| formula | symmetry | functional | heat of formation [eV atom⁻¹] |
|---|---|---|---|
| BiBrCl2 | C2/m | r2SCAN+D4 | -1.05 |